N on Si's site with added H near the interface of nitrided SiO2 on 4H-SiC(11-20), 2.3 Å into the 4H-SiC from interface 1
functional: r²SCAN
remark: one site in one model; includes a wider rearrangement of the stack; the passivant doesn't stay bonded at the defect; its depth differs with its charge; not checked against measurements
dissociation energy to interstitial H 6.8 Å inside the 4H-SiC, Fermi level at the top of the 4H-SiC valence band: 1.72 eV